Calculated properties

formula & case & method & remark & result \\
\hline
HCOOH* → HCO* + OH* on CO-precovered Ir(111) (7.8 CO/nm²) & A = 1.03 nm² & harmonic transition-state theory on optB88-vdW//rev-vdW-DF2 & the same calculation in rev-vdW-DF2 missed its lab check on clean surfaces' barriers; the layer rearranges into a higher form than its reference, and a lower one may exist; any barrier to entering the layer is left out & log10(reaction probability per collision from the gas) at 300 °C, site blocking by the layer ignored -6.5 \\
elementary step HCHO* → CH₂* + O* on CH₂CHCHCH₂-covered Mo(110) with 1.8 preadsorbed CH₂CHCHCH₂ per nm² & A = 1.12 nm² & harmonic transition-state theory on RPBE//rev-vdW-DF2 & the layer has a lower arrangement that the search missed; any barrier to entering the layer is left out & log10(reaction probability per collision from the gas) at 300 °C, site blocking by the layer ignored 0.0 \\
HCOOH* → COOH* + H* on Ru(0001) precovered with 1.3 dmbd nm⁻² & 1.59 nm² cell, dmbd: 2,3-dimethylbutadiene & harmonic transition-state theory on rev-vdW-DF2 & this method missed its lab check on clean surfaces' barriers; any barrier to entering the layer is left out & log10(reaction probability per collision from the gas) at 300 °C, site blocking by the layer ignored 0.0 \\
HCOOH* dissociation to COOH* and H* on the Rh(111) surface at a Cp precoverage of 1.9 nm⁻² & A = 1.57 nm² & harmonic transition-state theory on r2SCAN+rVV10//rev-vdW-DF2 & the same calculation in rev-vdW-DF2 missed its lab check on clean surfaces' barriers; any barrier to entering the layer is left out; the slab's lower magnetic state isn't used & log10(reaction probability per collision from the gas) at 300 °C, site blocking by the layer ignored -0.1 \\
WCl₆* → WCl₅* + Cl* over Si-terminated tetragonal WSi₂(112) in the presence of 4.8 CH₃ per nm² & A = 1.24 nm² & harmonic transition-state theory on r2SCAN+rVV10//rev-vdW-DF2 & the same calculation in rev-vdW-DF2 missed its lab check on clean surfaces' barriers; the barrier may be too high, as the path starts above the reactants' lowest state; the layer rearranges into a higher form than its reference, and a lower one may exist; any barrier to entering the layer is left out & log10(reaction probability per collision from the gas) at 300 °C, site blocking by the layer ignored -0.5 \\
reaction Si2H6* → 2 SiH3* on Ni/Si-terminated NiSi(111) precovered with 1.9 Me-amd per nm² & 1.54 nm² cell, Me-amd: N,N'-dimethylacetamidinate & harmonic transition-state theory on r2SCAN+rVV10//rev-vdW-DF2 & the same calculation in rev-vdW-DF2 missed its lab check on clean surfaces' barriers; the search may have missed a lower arrangement of the layer; the barrier may be far too high, as the top wasn't joined to the reactant; getting through the layer probably has a higher barrier; no saddle, as the path falls straight to the products & log10(reaction probability per collision from the gas) at 300 °C, site blocking by the layer ignored -3.0 \\
reaction ScCp2Cl* → ScCpCl* + (Cp)* on Al/Sc-terminated Al3Sc(111) precovered with 10.3 Sc per nm² & A = 2.03 nm² & harmonic transition-state theory on RPBE//rev-vdW-DF2 & the program warned about an electronic state; DFT didn't follow the whole path; may be too fast, as any rise to the separated fragments isn't counted & log10 γ at 300 °C, γ = reaction probability per gas-surface collision 0.0 \\